DFT results

With MACE-MPA-0 (machine-learned potential), we obtain for HfSe6Zr2 in P-3m1 (remark: doubtful: it relaxed to a cell whose proportions differ from the given one's by over 8%) a mean atomic volume of 23.6 Å3/atom. Calculations on OsRu3Sb8 in C2/m with DFT-PBEsol yield a mean atomic volume of 21.1 Å3/atom. Calculations on Mo2ReS8W in Pmm2 (+0.75% uniaxial deformation along [001]) with PBE+D3(BJ) yield a mean atomic volume of 17.3 Å3/atom. With GFN1-xTB (tight binding), we obtain for ordered AlP0.125As0.875 in Pm a mean atomic volume of 21.6 Å3/atom.